{"formula": "clean Ru(0001) surface", "case": "I atom (bonded to H, and to Ru of the surface) of intact adsorbed HI, adsorbed at an areal density of 0.99/nm²", "xc": "r²SCAN+rVV10", "remark": "at best metastable, as a reacted form is lower", "I–H bond length [Å]": 1.65, "distance from adsorbate I to the bonded surface Ru atom [Å]": 2.67, "perpendicular height above the outermost heavy atom of the adsorbate-free substrate [Å]": 2.7}